{"formula": "Sc2ZnGa9", "sg": "P4/mmm", "xc": "DFT (r2SCAN)", "absolute value of eQV_zz/h at the zinc nucleus [MHz]": 2.60, "highest ν_NQR(Zn) [MHz]": 0.780}
{"formula": "BaRh5Sb2", "sg": "Immm", "xc": "DFT (r2SCAN)", "absolute value of eQV_zz/h at the antimony nucleus [MHz]": 159, "highest ν_NQR(Sb) [MHz]": 47.7}
{"formula": "In2CrF8", "sg": "C2/m", "xc": "r2SCAN+U", "absolute value of eQV_zz/h at the chromium nucleus [MHz]": 24.5, "highest ν_NQR(Cr) [MHz]": 12.5}
{"formula": "BaSrSnO4", "sg": "Cmcm", "xc": "DFT (r2SCAN)", "absolute value of eQV_zz/h at the strontium nucleus [MHz]": 32.8, "highest ν_NQR(Sr) [MHz]": 5.47, "EFG Vzz (Sn) [×10²¹ V/m²]": -7.79, "EFG asymmetry (Sn)": 0.01}